Ag$_4$RuY$_5$ (P4/mmm) / r2SCAN / imaginary dielectric function ε$_2$ (interband only) at 0.5 eV 73 / imaginary dielectric function ε$_2$ (interband only) at 0.75 eV 40 / imaginary dielectric function ε$_2$ (interband only) at 1 eV 21 / imaginary dielectric function ε$_2$ (interband only) at 1.25 eV 14 / imaginary dielectric function ε$_2$ (interband only) at 1.5 eV 12 / imaginary dielectric function ε$_2$ (interband only) at 2 eV 10